Computed values

[DFT-PBEsol] CoPtSi4 (P4/mmm, no. 123), at 9 GPa: basal-plane ρe-ph at 300 K = 11.88 μΩ·cm, phonon-limited resistivity along the c axis at 300 K = 16.06 μΩ·cm, λ = 0.326, electron mean free path at 300 K = 13.31 nm
[DFT-r2SCAN] Hf4RhAg (P4/mmm): basal-plane ρe-ph at 300 K = 16.76 μΩ·cm, phonon-limited resistivity along the c axis at 300 K = 52.46 μΩ·cm, λ = 0.255, electron mean free path at 300 K = 8.395 nm
[DFT-r2SCAN] Au3Ag3Sn2 (P-6m2, no. 187), on the lattice of Ni3Ag3Sn2: basal-plane ρe-ph at 300 K = 7.296 μΩ·cm, phonon-limited resistivity along the c axis at 300 K = 5.122 μΩ·cm, λ = 0.231, electron mean free path at 300 K = 19.75 nm
[DFT-r2SCAN] Cu5In (P-62m, no. 189): basal-plane ρe-ph at 300 K = 5.063 μΩ·cm, phonon-limited resistivity along the c axis at 300 K = 3.694 μΩ·cm, λ = 0.257, electron mean free path at 300 K = 19.96 nm
[DFT-PBEsol] BaCu2AsP (I4mm, no. 107), on the lattice of BaRh2AsP: basal-plane ρe-ph at 300 K = 23.09 μΩ·cm, phonon-limited resistivity along the c axis at 300 K = 46.35 μΩ·cm, λ = 0.465, electron mean free path at 300 K = 5.625 nm
[DFT-r2SCAN] TiRhSn (P63/mmc), on the lattice of TiRhGe: basal-plane ρe-ph at 300 K = 30.22 μΩ·cm, phonon-limited resistivity along the c axis at 300 K = 9.775 μΩ·cm, λ = 0.479, electron mean free path at 300 K = 5.563 nm
[DFT-r2SCAN] NiCuZnAl (P4mm, no. 99): basal-plane ρe-ph at 300 K = 5.774 μΩ·cm, phonon-limited resistivity along the c axis at 300 K = 6.251 μΩ·cm, λ = 0.285, electron mean free path at 300 K = 15.54 nm
[DFT-r2SCAN] TaNbCu2Si4 (P4mm): basal-plane ρe-ph at 300 K = 30.59 μΩ·cm, phonon-limited resistivity along the c axis at 300 K = 29.10 μΩ·cm, λ = 0.148, electron mean free path at 300 K = 16.48 nm